Computed values

| crystal | system | functional | remark | result |
|---|---|---|---|---|
| bare W(110) | reaction [C4H9S]* + HfI4 → I* + [C4H9S]HfI3 at a full inhibitor layer of butanethiol (bound by BuSH → C4H9S* + ½ H2; 6.1 per nm²), 1.48 nm² cell, gas at 10 Pa | transition-state theory on rev-vdW-DF2//r2SCAN+rVV10 | not checked against measurements; an inhibitor lifts off the surface, over an unknown barrier; from a constrained structure, not a true saddle; with estimated vibrations | k_B T² d ln k/dT for the reaction from the adsorbed state at 250 °C 4.06 eV; decadic logarithm of the rate coefficient in s⁻¹ for reaction out of the adsorbed state at 250 °C -27.0; log10 of the reaction probability per surface collision at 250 °C -42.0 |
| a-SiO2 slab with 4.1 surface OH per nm² | reaction C4H11O2Si* + H2O → C4H12O3Si + H* at a full inhibitor layer of butyltrihydroxysilane (bound by Si(nBu)(OH)3 + H* → SiC4H11O2* + H2O; 2.8 per nm²), in-plane cell area 1.45 nm², pressure of the gas 10 Pa | transition-state theory on rev-vdW-DF2//r2SCAN+rVV10 | r2SCAN+rVV10 missed its lab check on layers' densities and losses; one patch of a glass that a learned potential made; the slab has a lower form | k_B T² d ln k/dT for the reaction from the adsorbed state at 250 °C 1.55 eV; decadic logarithm of the rate coefficient in s⁻¹ for reaction out of the adsorbed state at 250 °C -3.6; log10(k_−1/s⁻¹) for the reverse step at 250 °C 2.0; k_B T² d ln k_des/dT for the gaseous product at 250 °C 1.10 eV; log10 k_des (k_des in s⁻¹) for the gaseous product at 250 °C 9.3; log10 of the reaction probability per surface collision at 250 °C -13.3 |
| NH2/NH-terminated amorphous Si3N4 (4.3 NH2/nm², 4.3 NH/nm²) | reaction C4H7O2* + H2O → nPrCOOH + OH* at a full inhibitor layer of butanoic acid (bound by nPrCOOH + NH2* → C4H7O2* + NH3; 4.3 per nm²), in-plane cell area 1.16 nm², pressure of the gas 10 Pa | transition-state theory on optB88-vdW//r2SCAN+rVV10 | r2SCAN+rVV10 missed its lab check on layers' densities and losses; a higher saddle may lie on the way; a lower path may exist; an unconfirmed saddle; its edge-sharing tetrahedra may be unusually reactive; one patch of a glass that a learned potential made; the slab has a lower form; with estimated vibrations | k_B T² d ln k/dT for the reaction from the adsorbed state at 250 °C 0.95 eV; decadic logarithm of the rate coefficient in s⁻¹ for reaction out of the adsorbed state at 250 °C 5.5; log10(k_−1/s⁻¹) for the reverse step at 250 °C 7.2; log10 of the reaction probability per surface collision at 250 °C -5.4 |
| bare copper(110) | reaction Hf(NMe2)4 → C8H23HfN4* + H* (by C-H scission; Hf(NMe2)4 = tetrakis(dimethylamido)hafnium) at a full inhibitor layer of aniline (bound by aniline → C6H6N* + ½ H2; 3.7 per nm²), less one molecule per cell,, in-plane cell area 1.08 nm², pressure of the gas 10 Pa | transition-state theory on optB88-vdW//r2SCAN+rVV10 | not checked against measurements; with estimated vibrations | k_B T² d ln k/dT for the reaction from the adsorbed state at 250 °C 0.61 eV; decadic logarithm of the rate coefficient in s⁻¹ for reaction out of the adsorbed state at 250 °C 7.2; log10(k_−1/s⁻¹) for the reverse step at 250 °C 12.5; log10 of the reaction probability per surface collision at 250 °C -1.2 |